Calculated properties

SrNbB4 (strontium niobium boride) [P6/mmm, #191] / PBEsol / mean atomic volume: 11.0 Å³ per atom
Sc2Bi2Sb2S9 [Cm, #8] / PET-OMAD-S+D3(BJ) (machine-learned potential) / lowest ω_opt(Γ) (< 0 if imaginary): 49.69 1/cm